{"compound": "Ba2GaSi", "space_group": "Amm2", "method": "DFT (PBEsol)", "DOS near E_F (about ±0.2 eV) [states/eV per atom]": 0.799, "Fermi velocity averaged over the Fermi surface [10⁵ m/s]": 2.509, "arithmetic mean of the Voigt and Reuss shear moduli [GPa]": 16.23, "VRH Young's modulus [GPa]": 40.70, "Drude ħω_p (rms average over x, y and z) [eV]": 2.457, "orientation-averaged ρλ product [10⁻¹⁶ Ω m²]": 24.01}